First-principles data

## monoclinic HgGaTeSeI (Cm, #8)
r²SCAN+rVV10 results
shear modulus G: 12 GPa
modulus of elasticity: 30 GPa